Computed values

compound & system & theory & remark & min(a_pc, b_pc, c_pc) [angstrom] & intermediate pseudocubic lattice constant [angstrom] & longest cell edge in the pseudocubic setting [angstrom] \\
\hline
tetragonal (P42/nmc) ZrO2 with Si on 6.25% of the cation sites & stress-free, one quasi-random Zr30Si2O64 cell & r²SCAN & not checked against measurements & 5.071 & 5.082 & 5.232 \\
ZrO2 in the tetragonal P42/nmc structure with Gd replacing 12.5% of the cations, charge-balanced by vacancies on 3.12% of the O sites & zero stress, one Zr28Gd4O62 special quasirandom structure (SQS) & HSE & not checked against measurements; the tetragonal cell is distorted, and is tetragonal only on average & 5.137 & 5.138 & 5.166 \\
Hf0.5Zr0.5O2 in the tetragonal P42/nmc structure with Sb replacing 6.25% of the cations, charge-balanced by vacancies on 1.56% of the O sites & zero stress, one Hf15Zr15Sb2O63 special quasirandom structure (SQS) & GGA-PBEsol & not checked against measurements; the tetragonal cell is distorted, and is tetragonal only on average & 5.080 & 5.088 & 5.198 \\
non-polar orthorhombic (Pbcn) HfO2 & clamped to the polar phase's (001) plane at -3% biaxial strain, in its own lowest orientation & DFT-LDA & not checked against measurements & 4.828 & 5.027 & 5.743 \\
antipolar Pbca phase of Hf0.5Zr0.5O2 with Ga substituted on 18.8% of the cation sites and 4.69% of the O sites vacant for charge compensation & zero stress, one Hf13Zr13Ga6O61 special quasirandom structure (SQS) & DFT-LDA & not checked against measurements & 4.956 & 4.996 & 5.129 \\
lanthanum-doped Hf0.5Zr0.5O2, monoclinic P21/c polymorph, 6.25% cation-site substitution, 1.56% of O sites vacant as compensation & epitaxial constraint: polar phase (111), biaxial strain +3%, orientation of lowest energy for this phase, 1 SQS, Hf15Zr15La2O63 & DFT-LDA & not checked against measurements & 4.968 & 5.120 & 5.322 \\
HfO2 in the tetragonal P42/nmc structure with Gd replacing 6.25% of the cations, charge-balanced by vacancies on 1.56% of the O sites & epitaxial constraint: polar phase (001), biaxial strain 0%, orientation of lowest energy for this phase, 1 SQS, Hf30Gd2O63 & r2SCAN+rVV10 & not checked against measurements; the tetragonal cell is distorted, and is tetragonal only on average & 5.036 & 5.092 & 5.251 \\
t-phase (P42/nmc) ZrO2 with La and Y dopants on 6.25% and 6.25% of the cation sites and compensating vacancies on 3.12% of the O sublattice & zero stress, one Zr28La2Y2O62 special quasirandom structure (SQS) & r²SCAN & not checked against measurements & 5.149 & 5.152 & 5.216 \\
strontium-doped ZrO2, monoclinic P21/c polymorph, 6.25% cation-site substitution, 3.12% of O sites vacant as compensation & epitaxial constraint: polar phase (001), biaxial strain +2%, orientation of lowest energy for this phase, 1 SQS, Zr30Sr2O62 & r2SCAN+rVV10 & not checked against measurements; the monoclinic phase is strongly distorted & 5.168 & 5.172 & 5.399 \\
ZrO2 in the tetragonal P42/nmc structure with Ag replacing 6.25% of the cations, charge-balanced by vacancies on 4.69% of the O sites & zero stress, one Zr30Ag2O61 special quasirandom structure (SQS) & r²SCAN & not checked against measurements; the tetragonal cell is distorted, and is tetragonal only on average & 5.125 & 5.126 & 5.194 \\
non-polar orthorhombic HfO2 (space group Pbcn) doped with 3.12 cat.% Ti & zero stress, one Hf31TiO64 special quasirandom structure (SQS) & DFT-LDA & not checked against measurements & 4.872 & 5.137 & 5.639 \\
iron-doped Hf0.5Zr0.5O2, monoclinic P21/c polymorph, 6.25% cation-site substitution, 1.56% of O sites vacant as compensation & zero stress, one Hf15Zr15Fe2O63 special quasirandom structure (SQS) & GGA-PBEsol & not checked against measurements & 5.112 & 5.171 & 5.283 \\
tetragonal (P42/nmc) Hf0.5Zr0.5O2 with Al on 6.25% of the cation sites and Ta on 6.25% of the cation sites & stress-free, one quasi-random Hf14Zr14Al2Ta2O64 cell & r2SCAN+rVV10 & not checked against measurements; the tetragonal cell is distorted, and is tetragonal only on average & 5.042 & 5.060 & 5.229 \\
monoclinic (P21/c) ZrO2 with Sn on 12.5% of the cation sites & stress-free, one quasi-random Zr28Sn4O64 cell & r²SCAN & not checked against measurements & 5.153 & 5.193 & 5.358 \\
scandium-doped HfO2, monoclinic P21/c polymorph, 6.25% cation-site substitution, 1.56% of O sites vacant as compensation & epitaxial constraint: polar phase (111), biaxial strain -3%, orientation of lowest energy for this phase, 1 SQS, Hf30Sc2O63 & GGA-PBEsol & not checked against measurements; the monoclinic phase is strongly distorted & 5.013 & 5.137 & 5.304 \\
monoclinic (P21/c) ZrO2 with Gd on 12.5% of the cation sites, Si on 6.25% of the cation sites and compensating vacancies on 3.12% of the O sites & stress-free, one quasi-random Zr26Gd4Si2O62 cell & GGA-PBEsol & not checked against measurements & 5.190 & 5.211 & 5.331 \\
tetragonal (P42/nmc) Hf0.5Zr0.5O2 with Ga on 6.25% of the cation sites and compensating vacancies on 1.56% of the O sites & clamped to the polar phase's (111) plane at -2% biaxial strain, in its own lowest orientation, one quasi-random Hf15Zr15Ga2O63 cell & GGA-PBEsol & not checked against measurements; the tetragonal cell is distorted, and is tetragonal only on average & 5.075 & 5.090 & 5.210 \\
Si-doped antipolar orthorhombic Pbca HfO2 with 6.25% of the cation sites occupied by Si & epitaxial constraint: polar phase (111), biaxial strain 0%, orientation of lowest energy for this phase, 1 SQS, Hf30Si2O64 & r²SCAN & not checked against measurements & 5.002 & 5.049 & 5.217 \\
antipolar Pbca-Hf0.5Zr0.5O2 with 6.25% of the host cations replaced by yttrium and 6.25% by tantalum & zero stress, one Hf14Zr14Y2Ta2O64 special quasirandom structure (SQS) & r2SCAN+rVV10 & not checked against measurements & 5.022 & 5.076 & 5.242 \\
tetragonal P42/nmc ZrO2 with Ti substituting 6.25% of the cations & epitaxial constraint: polar phase (001), biaxial strain -3%, orientation of lowest energy for this phase, 1 SQS, Zr30Ti2O64 & r²SCAN & not checked against measurements & 4.901 & 5.129 & 5.293 \\
antipolar Pbca phase of HfO2 with 6.25% of the cations replaced by Ce, layer by layer, in adjacent cation planes normal to the b axis of the ferroelectric phase & fully relaxed Hf30Ce2O64 supercell & r2SCAN+rVV10 & - & 5.022 & 5.072 & 5.240 \\
non-polar orthorhombic (Pbcn) Hf0.5Zr0.5O2 with W on 12.5% of the cation sites and compensating vacancies on 6.25% of the cation sites & stress-free, one quasi-random Zr14Hf12W4O64 cell & r2SCAN+rVV10 & not checked against measurements & 4.980 & 5.114 & 5.414 \\
monoclinic (P21/c) Hf0.5Zr0.5O2 with Al on 6.25% of the cation sites, Ge on 3.12% of the cation sites and compensating vacancies on 1.56% of the O sites & stress-free, one quasi-random Zr15Hf14Al2GeO63 cell & r²SCAN & not checked against measurements & 5.101 & 5.143 & 5.326 \\
Ti-doped antipolar orthorhombic Pbca ZrO2 with 12.5% of the cation sites occupied by Ti & zero stress, one Zr28Ti4O64 special quasirandom structure (SQS) & GGA-PBEsol & not checked against measurements & 4.979 & 5.039 & 5.212 \\
antipolar orthorhombic (Pbca) ZrO2 with Ce on 6.25% of the cation sites & clamped to the polar phase's (001) plane at -3% biaxial strain, in its own lowest orientation, one quasi-random Zr30Ce2O64 cell & r2SCAN+rVV10 & not checked against measurements & 4.935 & 5.130 & 5.325 \\
monoclinic (P21/c) Hf0.75Zr0.25O2 with Al on 12.5% of the cation sites and compensating vacancies on 3.12% of the O sites & stress-free, one quasi-random Hf21Zr7Al4O62 cell & r²SCAN & not checked against measurements & 5.099 & 5.104 & 5.325 \\
antipolar Pbca phase of Hf0.5Zr0.5O2 with Ca substituted on 9.38% of the cation sites and 4.69% of the O sites vacant for charge compensation & zero stress, one Zr15Hf14Ca3O61 special quasirandom structure (SQS) & r²SCAN & not checked against measurements & 5.082 & 5.142 & 5.214 \\
tetragonal ZrO2 (P42/nmc) & lattice-matched to the polar phase's (111) plane under +3% biaxial strain, in its own preferred orientation by energy & GGA-PBEsol & not checked against measurements; the tetragonal cell is distorted, and is tetragonal only on average; the atoms moved further after the cell was relaxed, which leaves some stress & 5.122 & 5.123 & 5.253 \\
antipolar orthorhombic ZrO2 (Pbca) with 6.25 cat.% Ga, 6.25 cat.% Sc and charge-compensating oxygen vacancies (3.12% of O sites) & zero stress, one Zr28Ga2Sc2O62 special quasirandom structure (SQS) & r2SCAN+rVV10 & not checked against measurements & 5.040 & 5.075 & 5.212 \\
P21/c monoclinic phase of Hf0.5Zr0.5O2 with Ge dopants occupying 6.25% of cation sites & epitaxial constraint: polar phase (001), biaxial strain -2%, orientation of lowest energy for this phase, 1 SQS, Hf15Zr15Ge2O64 & r2SCAN+rVV10 & not checked against measurements & 4.917 & 5.172 & 5.342 \\
non-polar orthorhombic (Pbcn) HfO2 with Sr on 6.25% of the cation sites and compensating vacancies on 3.12% of the O sites, with the dopants filling adjacent cation planes in turn, normal to the polar phase's b axis & fully relaxed Hf30Sr2O62 supercell & GGA-PBEsol & not checked against measurements & 4.961 & 5.217 & 5.665 \\
antipolar orthorhombic (Pbca) Hf0.5Zr0.5O2 with W on 6.25% of the cation sites and compensating vacancies on 3.12% of the cation sites & stress-free, one quasi-random Zr15Hf14W2O64 cell & DFT-LDA & not checked against measurements & 4.961 & 5.002 & 5.185 \\